Calculated properties

the reaction SiCl3N(CH3)2* → SiCl2N(CH3)2* + Cl* on Si/Ti-terminated Ti5Si3(0001) by rev-vdW-DF2 (remark: this method missed its lab check; the program warned about an electronic state; the saddle is mainly another motion than the bond's breaking) => intrinsic activation energy of the surface step, from the adsorbed reactant 0.05 eV, TS energy vs. gas-phase reactant -1.06 eV
ordered ZnSe0.25S0.75 (P-43m), nitrogen on the selenium site, ordered phase of the alloy by DD-RSH-CAM (remark: not converged with the cell's size; a lower state may be missing; a charge may not be stable; this method missed its lab check on levels) => FWHM at 300 K of the luminescence from electron capture by a centre of charge 0 0.47 eV
gaseous Ni(CO)2(PH3), name: dicarbonyl(phosphine)nickel by G0W0@ωB97X-D3(BJ)//ωB97X-D3(BJ) (remark: not checked against measurements) => EB of occupied level 7 (numbered from the HOMO, degenerate levels grouped) 14.4 eV, EB of occupied level 8 (numbered from the HOMO, degenerate levels grouped) 14.4 eV, EB of occupied level 9 (numbered from the HOMO, degenerate levels grouped) 15.5 eV, EB of occupied level 10 (numbered from the HOMO, degenerate levels grouped) 18.6 eV, EB of occupied level 11 (numbered from the HOMO, degenerate levels grouped) 21.6 eV, EB of occupied level 12 (numbered from the HOMO, degenerate levels grouped) 34.5 eV
reaction Ta((CH3)3CN)(N(CH3)2)(NH)* + H* → Ta((CH3)3CN)(NH)* + HN(CH3)2* on N-terminated ε-TaN(10-11) by RPBE//rev-vdW-DF2 (remark: the saddle is only one stage's, and another may be higher; DFT didn't follow the whole path) => activation barrier with respect to the separately adsorbed reactants 2.43 eV
ruthenium diffusion along the CSL heterointerface of Cu(111) and β-phase Si3N4(0001), periodic interface cell with 9:1 surface cells, 0° between the lattices, Si3N4 strain -0.3% × -0.3% by RPBE (remark: the same calculation in r2SCAN missed its lab check; an idealized interface; may depend on the cell's width) => activation energy in the easiest direction minus the bulk value -0.03 eV, activation energy in the easiest direction minus the bulk value, plus the segregation energy -0.41 eV
the reaction Ru(EtCp)(dmpd)* → Ru(cyclo[C(CH2CH3)CCHCHCH])(dmpd)* + H* on Ru(10-15) precovered with 5.9 CO per nm², 1.69 nm² cell, dmpd: 2,4-dimethylpentadienyl by RPBE//rev-vdW-DF2 (remark: the barrier may be too high, as the path starts above the reactants' lowest state; any barrier to entering the layer is left out) => TS energy vs. gas-phase reactant 2.46 eV
amorphous InGaZnO_x (In/Ga/Zn molar ratio 5/1/3), O atom (neighbours Ga at 1.83 Å (which has 4 O), In at 2.07 Å (5 O), In at 2.18 Å (6 O)), melt-quench model no. 5, without defects, 1 eV smearing, energy calibration from the experimental ZnO peak position by LAK with a full core hole on r2SCAN geometries (remark: not checked against measurements; a learned potential made the glass) => cross section at the 1st of 2 maxima in the O K-edge NEXAFS spectrum 1.14 Mb, peak absorption cross section at the oxygen K edge (2nd peak out of 2) 0.99 Mb
gas-phase reaction Hf(CH3O)3Cp + SiH(OSiH3)3 → Hf(Si(OSiH3)3)(CH3O)2Cp + CH3OH, second reactant: a molecular model of a hydride; surface modeled: silica by ωB97X-D3(BJ) => entropy of reaction at 298 K and 1 bar -27.0 J/(mol K)
extra iridium atom in porous organosilicate glass (SiCOH) with a 2:3 methyl-to-Si ratio, +1 charge state, average over supercells by r2SCAN+rVV10 on r2SCAN geometries (remark: not checked against measurements; the glass is a bond-switching model; a lower path may be missing; a saddle is unconfirmed) => migration barrier over 10 Å from the lowest-energy site 3.70 eV
Cl-substituted 2H-MoS2 (P63/mmc, 6.25% of the S sublattice, 2.3×10²¹ dopants/cm³), 3D bulk layered phase, charge-neutral ordered dopants, undoped r2SCAN+rVV10 cell, 3m dopant site, no spin-orbit by HSE06 on r2SCAN+rVV10 geometries (remark: this method missed its lab check; another form is close in energy, and other methods may prefer it) => calculated bandgap shift of the undoped host with the same number of added electrons and a uniform compensating background -0.022 eV, m*_opt (undoped host + jellium, same electron concentration) 0.768 m0, Drude plasma frequency of the pristine host with the same electron concentration and a uniform compensating background 2.03 eV
amorphous Ga-Zn oxide (Ga:Zn = 5:1), O atom (neighbours Ga at 1.83 Å (which has 5 O), Ga at 1.84 Å (4 O), Zn at 2.11 Å (5 O)), defect-free, quenched sample 3, 1 eV broadening, energy scale calibrated to ZnO's measured peak by LAK with a full core hole on r2SCAN geometries (remark: such values missed their lab check; a learned potential made the glass) => X-ray absorption onset E_onset at the O K edge (0.25 Mb criterion) 532.42 eV, spectral centroid Ec of the oxygen K-edge absorption in the range 528 to 548 eV 538.39 eV, energy of the sole O K-edge XANES peak 534.6 eV
CH3CH(CH3)NCHCH3 on the Al/Cu-terminated (101) facet of the θ phase of CuAl2 by r2SCAN+rVV10//rev-vdW-DF2 (remark: the same calculation in rev-vdW-DF2 missed its lab check on binding energies) => harmonic Gibbs free energy of adsorption at 10 Pa and 200 °C 0.01 eV, harmonic Gibbs free energy of adsorption at 10 Pa and 300 °C 0.31 eV, harmonic Gibbs free energy of adsorption at 10 Pa and 400 °C 0.60 eV
ScAl (Pm-3m), titanium on the aluminum site by r2SCAN (remark: not checked against measurements) => solution energy of Ti relative to bulk Ti and bulk Al 0.25 eV
SiCl3F* dissociation to SiCl2F* and Cl* on NiSi(010) with mixed Ni/Si termination (indexed with b < a < c) by harmonic transition-state theory on RPBE//rev-vdW-DF2 => lg(k_rev/s⁻¹) at 300 °C, site-normalised, unit coverages -2.0, log₁₀ of the surface reaction probability per collision from the gas phase at 300 °C -14.5
low quartz (SiO2), germanium–lithium complex (Ge_Si–Li_i), q = +1 by r2SCAN => Q_Si (Bader, single atom at r = 3.8 Å from the defect centre) 3.25 e, Q_Si (Bader, single atom at r = 4.3 Å from the defect centre) 3.25 e
N vacancy close to the GaN(0001)/Al2SiO5 interface, 4.1 Å into the GaN from interface 1, the Ga face, (0001), of GaN against Al2SiO5, total charge +2, reaction: H in the N vacancy → the vacancy + H on a nearby anion by HSE06 + transition-state theory with a kT/h prefactor (remark: one path at one site in one model; not checked against measurements) => log10 of the zero-point-energy-corrected forward reaction frequency in Hz (s⁻¹) at 125 °C -15.6, log10 of the zero-point-energy-corrected forward reaction frequency in Hz (s⁻¹) at 400 °C -3.7, log10 of the ZPE-corrected reverse rate constant in s⁻¹ at 125 °C -3.8, log10 of the ZPE-corrected reverse rate constant in s⁻¹ at 400 °C 3.2
pyridine adsorbed on bare Re(0001), coverage 0.95 per nm², intact by rev-vdW-DF2 (remark: the same calculation in r2SCAN+rVV10 missed its lab check) => ΔE_ads (negative means binding) -2.24 eV
reaction TiCl4* → TiCl3* + Cl* on Al-terminated Al3Ti(110) precovered with 7.1 CH3 per nm², in-plane cell area 1.4 nm² by rev-vdW-DF2 (remark: this method missed its lab check on clean surfaces' barriers; the layer has a lower arrangement that the search missed; the surface itself rearranges; the layer rearranges into a higher form than its reference, and a lower one may exist; the search may have missed a lower arrangement of the layer; the layer is metastable; getting through the layer probably has a higher barrier; only an estimate, as no saddle converged) => intrinsic activation energy of the surface step, from the adsorbed reactant 0.22 eV, TS energy vs. gas-phase reactant -0.12 eV
gas-phase EI fragmentation pathway Cr(C6H6)(CO)3 + e⁻ → [Cr(CO)3]⁺ + C6H6 + 2e⁻ by ωB97M-V//ωB97X-D3(BJ) (remark: not checked against measurements; far from the other functionals) => thermodynamic threshold energy at 0 K 8.38 eV
reaction SiCl4* → SiCl3* + Cl* on Si-terminated Mo3Si(110) precovered with 3.0 CO per nm², in-plane cell area 1.35 nm² by harmonic transition-state theory on optB88-vdW//rev-vdW-DF2 (remark: the same calculation in rev-vdW-DF2 missed its lab check on clean surfaces' barriers; DFT didn't follow the whole path; may be too fast, as any rise to the separated fragments isn't counted) => log10 of the rate constant of the forward reaction in s⁻¹ at 200 °C 7.8, log10 of the rate constant of the forward reaction in s⁻¹ at 300 °C 8.6, log10 of the rate constant of the forward reaction in s⁻¹ at 400 °C 9.1
non-crystalline Si2N2O, reaction Si-O + CH3OH → Si-OCH3 + H-O of one molecule with one Si-O bond, single site chosen for a low-energy TS and product: bond length 1.63 Å, Si under attack bound to 3 O and 1 N, departing O bound to 2 Si with a bond angle of 120° by transition-state theory on r2SCAN+rVV10 (remark: not checked against measurements; a learned potential made the glass; the attacked bond doesn't fully break; no tunnelling or back reaction) => log10 prefactor (s⁻¹, incl. ZPE term, 900 °C) 13.5
wurtzite AlN, gold on the aluminum site, spin-polarized, total moment 2 μB at charge state +2 and 3 μB at charge state +1 by HSE06 => mass-weighted displacement ΔQ between charge states +2 and +1 3.61 amu^½ Å, largest single-atom relaxation between charge states +2 and +1 0.27 Å
HfZrO4 (Pc), Ti on Hf's site next to interstitial H, polar orthorhombic phase, Hf and Zr in alternate (001) planes, charge 0, spin 1/2, about C1 symmetry, nucleus: Zr with 7 O at 2.04 to 2.26 Å, 3.33 Å from the atom with the most spin by DD-PBE0 on HSE06 geometries (remark: not checked against measurements) => quadrupolar coupling constant of ⁹¹Zr 16.3 MHz
reaction of Si(OH)3(Si(GeH3)(SiH3)2) with HF in water to yield SiF(OH)3 and SiH(GeH3)(SiH3)2, 1 molar in pure water, molecules treated as undissociated, explicit solvent omitted by DLPNO-CCSD(T)/CBS//B3LYP-D4 plus ωB97M-V/SMD solvation (remark: checked against only a few measurements; the continuum hydrates HF too weakly) => ΔG_rxn at 25 °C -148.2 kJ/mol
amorphous InGaZnO_x (In/Ga/Zn molar ratio 1/4/1), O atom (bonded to 2 Ga and 1 Zn; 3.90 Å from the defect) at interstitial H (charge -1; as a hydroxyl; nearest metals Ga at 2.3 Å, Ga at 2.4 Å, Ga at 2.6 Å, Ga at 2.7 Å and Ga at 2.8 Å) by r2SCAN (remark: not checked against measurements; a learned potential made the glass; metals trap two of the electrons, and in HSE06 such forms are almost never as stable as charge +1; includes a lasting rearrangement of the glass; without the cell's charged background, about 0.2 eV higher per unit of positive charge; with the core hole its sign may differ) => initial-state O 1s core-level binding energy shift relative to the O average in the defect-free film 0.27 eV, initial-state O 1s core-level binding energy shift relative to the same atom in the defect-free structure 0.18 eV
amorphous gallium zinc oxide with an atomic Ga:Zn ratio of 1:2, O atom (bonded to 2 Ga and 1 Zn; 2.82 Å from the defect) at an O vacancy (charge 0; the missing O was bonded to 1 Ga and 3 Zn; nearest metals Ga at 1.4 Å, Zn at 1.6 Å, Zn at 2.2 Å, Zn at 2.3 Å and Zn at 3.2 Å) by LAK on r2SCAN geometries (remark: such values missed their lab check; a learned potential made the glass) => electric quadrupole coupling constant C_Q of the O-17 nucleus 4.22 MHz
single adsorbed copper atom on (111)-oriented platinum strained 3% in biaxial tension by r2SCAN+rVV10 (remark: this method missed its lab check on metal adatoms; the slab's magnetism may be an artefact) => Ead, free-atom reference (negative for exothermic adsorption) -3.821 eV
4H-SiC, defect pair of magnesium on the silicon site and vanadium on the silicon site, 4H polytype, charge -2, spin 1/2, on the quasi-cubic site of Si and the quasi-cubic site of Si, about C1 symmetry, nucleus: Si with 4 C at 1.86 to 1.89 Å, 3.07 Å from the atom with the most spin, mean of 2 alike by r2SCAN on HSE06 geometries => spin-up minus spin-down electron count in the atom's Voronoi cell 0.011 electrons
otherwise clean Ge(001)-2×1, reaction PH* → P* + H* (decomposition of an adsorbed fragment; the group's H moves to a surface Ge atom that is bonded to its site) bridging neighbouring atoms of two dimers in one row (Ge and Ge), 2.56 nm² cell by HSE06-D3(BJ)//r2SCAN+rVV10 (remark: r2SCAN+rVV10 missed its lab check on barriers; other bonds change too; the forward barrier counts from a state in which a bond has already changed; the surface rearranged as it relaxed) => reaction barrier referenced to the starting point of the path 1.51 eV, backward reaction barrier 0.79 eV
wurtzite GaN, iron–fluorine complex (Fe_Ga–F_i), charge -1, spin 5/2, about Cs symmetry, nucleus: N with 3 Ga at 1.88 to 1.96 Å and 1 Fe at 2.06 Å, 2.06 Å from the atom with the most spin by r2SCAN on HSE06 geometries (remark: in a test radical the isotropic part was over 25% off the all-electron value) => isotropic hyperfine parameter A_iso of ¹⁴N 7.69 MHz, ¹⁴N anisotropic hyperfine constant b (A∥ = a + 2b) 1.43 MHz
diamond (111) slab with every top-layer C capped by a single H, band of the C-H stretch of CH3 bonded to N (3 modes per cell) at the reacting site after the step C-H* + Hf(NMe2)4 → C-Hf(NMe2)3* + HNMe2, in-plane cell area of 0.9 nm² by PBEsol (remark: the product may have lower forms) => intensity-weighted mean harmonic frequency 3036 cm-1
Pb on Se's site in free-standing monolayer 2H-MoSe2 by HSE06 (remark: such sites, shapes and spins missed their lab check) => μ_spin, net, at charge -1 1 Bohr magnetons, dNN(Pb–Mo), q = -1 2.99 Å, Bader partial charge on the Pb atom, cell charge -1 0.37 e, μ_spin, net, at charge -2 0.0 Bohr magnetons, dNN(Pb–Mo), q = -2 2.93 Å, Bader partial charge on the Pb atom, cell charge -2 0.22 e